Simulation summary

formula, symmetry, case, functional, remark, surface energy [J/m2]
tin selenide Sn5Se6, C2/m, "(010) slab, 18.4 Å thick", HISS, doubtful: it includes the strain energy of another functional's geometry, 0.32